- ordered Hf$_{0.5}$Zr$_{0.5}$O$_2$ [Pc], defect pair of an O vacancy and a Ga substitutional on Hf (V$_{\mathrm{O}}$–Ga$_{\mathrm{Hf}}$), polar orthorhombic phase, Hf and Zr in alternate (001) planes, charge -2, spin 1/2, on the O site with 2 Hf and 1 Zr at a mean 2.11 Å, about C1 symmetry, nucleus: Ga with 2 O at 1.97 to 2.04 Å, part of the defect, 3.05 Å from the atom with the most spin: r²SCAN on HSE06 geometries e²qQ/h for ⁶⁹Ga -37.9 MHz, N↑ − N↓ in the atom's Voronoi cell 0.236 electrons
- monoclinic Ga$_2$O$_3$, Te substitutional on O (Te$_{\mathrm{O}}$), charge +1, spin 1/2, on the O site with 3 Ga at a mean 1.91 Å, about Cs symmetry, nucleus: Ga with 5 O at 1.90 to 2.14 Å and 1 Te at 2.53 Å, 2.53 Å from the atom with the most spin, mean of 2 alike: DD-PBE0 on HSE06 geometries (remark: this charge is never the stable one) e²qQ/h for ⁶⁹Ga -20.4 MHz, N↑ − N↓ in the atom's Voronoi cell 0.019 electrons
- GaN, defect pair of a Mn substitutional on Ga and an In substitutional on Ga (Mn$_{\mathrm{Ga}}$–In$_{\mathrm{Ga}}$), charge +2, spin 1, about C1 symmetry, nucleus: Ga with 4 N at 1.92 to 2.03 Å, 3.19 Å from the atom with the most spin: DD-PBE0 on HSE06 geometries e²qQ/h for ⁶⁹Ga 27.7 MHz, N↑ − N↓ in the atom's Voronoi cell 0.008 electrons
- α-Al$_2$O$_3$ [R$\bar{3}$c], defect pair of a Ga substitutional on Al and a C substitutional on O (Ga$_{\mathrm{Al}}$–C$_{\mathrm{O}}$), charge +1, spin 1/2, about C1 symmetry, nucleus: Ga with 5 O at 1.89 to 2.11 Å and 1 C at 2.01 Å, part of the defect, 2.01 Å from the atom with the most spin: PBEsol on HSE06 geometries (remark: this charge is never the stable one) e²qQ/h for ⁶⁹Ga -26.9 MHz, N↑ − N↓ in the atom's Voronoi cell 0.030 electrons